| crystal | symmetry | method | remark | energy relative to the composition-weighted average of Fr4HfTe4 and Fr4ZrTe4 in their I-42m forms [meV/atom] |
|---|---|---|---|---|
| Fr8HfZrTe8 | Amm2 | vdW-DF2 | doubtful: it includes the strain energy of another functional's geometry | 0.443 |